First-principles data

Formula & Space group & Case & Functional & Remark & Result \\
\hline
Ag$_{3}$Pt & Pm$\bar{3}$m & molybdenum atom occupying a platinum lattice site, x_Mo = 25% & r2SCAN+D3(BJ) & - & density of states within about 0.4 eV of the Fermi level 0.353 states/eV per atom; spin polarisation near the Fermi level -3.14 %; net spin moment of the cell 4.222 μB; largest spin moment on one atom 3.245 μB \\
Sn$_{6}$AuPdSb$_{2}$ & - & slab cut parallel to the (100) plane, around 12 Å in thickness, indices relative to the ordered structure's axes, outermost Sn exchanged for In & PBEsol & doubtful: the cells may differ in a second way, such as a distortion that only some of them made, so their differences needn't come from the stated change & density of states within about 0.2 eV of the Fermi level 0.404 states/eV per atom \\
(110) Ti$_{8}$N$_{3}$O$_{2}$ surface & C2/m & slab thickness = 5.0 Å & PBEsol & - & surface energy 2.23 J/m² \\
(110) InFe$_{2}$Nb surface & Fm$\bar{3}$m & slab thickness = 6.4 Å & LDA & doubtful: it includes the strain energy of another functional's geometry & surface energy 2.73 J/m² \\
CaCs$_{2}$Cl$_{4}$ & I4/mmm & - & PBEsol & - & formation energy -2.27 eV per atom \\
D019 InTi$_{3}$ & P6$_{3}$/mmc & scandium atom occupying a titanium lattice site, substituted fraction x = 1/18 & HSE06 & doubtful: it includes the strain energy of another functional's geometry & substitution energy 0.19 eV \\
(010) VTi$_{2}$Si$_{3}$ surface & Amm2 & slab thickness = 7.5 Å & PBEsol & - & surface energy 2.29 J/m² \\
(100) InPt$_{3}$ surface & I4/mmm & slab thickness = 8.1 Å & r²SCAN & - & density of states within about 0.2 eV of the Fermi level 0.754 states/eV per atom \\
AlGa$_{4}$In$_{2}$Sb$_{7}$ & Imm2 & - & HSE06 & - & calculated widest gap near the Fermi level 0.630 eV; calculated gap between filled and empty levels 0.630 eV \\
InAu$_{5}$ & P4/mmm & nickel atom occupying a gold lattice site (next to 9 Au and 1 In), substituted fraction x = 1/20 & r²SCAN & - & lattice constant a 3.597 Å; lattice constant c 8.440 Å; mean distance from the doped site to its 10 nearest neighbours 2.804 Å; change in volume per atom -1.417 % \\
ordered Si$_{0.5}$Ge$_{0.3125}$Sn$_{0.1875}$ & P3m1 & manganese atom occupying a silicon lattice site (site 5 of 8), substituted fraction x = 1/24 & HSE06 & doubtful: the moment doesn't fit the electron count, so bands are partly filled on this k-mesh & calculated gap between filled and empty levels 0.000 eV; net spin moment of the cell 4 μB; largest spin moment on one atom 4.146 μB \\
ScMo3Fe8 & P3m1 & Ti substituting for Mo (next to 12 Fe and 4 Mo), 1 in 9 & PBEsol & doubtful & density of states within about 0.4 eV of the Fermi level 1.290 states/eV per atom; spin polarisation near the Fermi level 1.87 %; net spin moment of the cell 6.092 μB; largest spin moment on one atom 1.087 μB \\
NbW3 & Fm-3m & - & r2SCAN+SOC & - & density of states within about 0.2 eV of the Fermi level 0.377 states/eV per atom; mean Fermi velocity 7.571 10⁵ m/s \\
Sn$_{3}$Cu$_{2}$Au & R$\bar{3}$ & - & optB88-vdW & - & density of states within about 0.4 eV of the Fermi level 0.330 states/eV per atom \\
Te (tellurium) & P3$_{1}$21 & calcium substitutional, x_Ca = 5.56% & HSE06 & - & calculated gap between filled and empty levels 0.038 eV \\
Ga$_{2}$Ni$_{2}$Ba & I4/mmm & neutral interstitial boron atom, simulation box of 25 atoms & HISS & - & density of states within about 0.4 eV of the Fermi level 0.437 states/eV per atom \\
ordered Zr$_{0.75}$Ti$_{0.25}$Sb$_{0.5}$As$_{0.5}$ & P3m1 & neutral antisite antimony on the titanium sublattice, pure-element reservoirs, 32-atom supercell & PBEsol & - & formation energy 3.59 eV \\
(110) MnCrV$_{4}$ surface & P4/mmm & slab thickness = 8.1 Å & LDA & - & work function 4.52 eV \\
BaCuSF (barium copper sulfide fluoride) & P4/nmm & (100) surface plane, slab thickness = 16.1 Å & r2SCAN+D4+SOC & doubtful: it includes the strain energy of another functional's geometry & surface energy 0.61 J/m² \\
ZrNi2In5 & C2/m & Co substituting for Ni, 1 in 8 & OFR2 & - & density of states within about 0.4 eV of the Fermi level 0.433 states/eV per atom \\
(100) NiTiBaAs$_{2}$ surface & I$\bar{4}$m2 & slab thickness = 8.0 Å & PBEsol & doubtful & work function 3.86 eV \\
InSrBa & F$\bar{4}$3m & - & MACE-MPA-0 (machine-learned potential) & - & longitudinal speed of sound in a polycrystal 2.074 km/s; transverse speed of sound in a polycrystal 0.954 km/s; elastic Debye temperature 88.36 K \\
Ag$_{2}$CuFr$_{3}$Sb$_{2}$ & C2/m & - & N12 & doubtful & electron effective mass 0.19 electron masses \\
Sb4Te3SeBr4 & P3m1 & - & LDA & - & bulk modulus 30 GPa \\